Simulation summary

r²SCAN+rVV10 gives PbHgSe₂ [R3m] (remark: doubtful) a CBM effective mass of 0.31 m0.

r2SCAN predicts that ScAgSSe [R3̄m] has a CBM effective mass of 0.94 m0.

LDA (VWN) gives LiAlS2 [P-3m1] a CBM effective mass of 0.43 m0.

HSE06 gives Ir₄BiSb₃P₄ [P1] a CBM effective mass of 0.36 m0.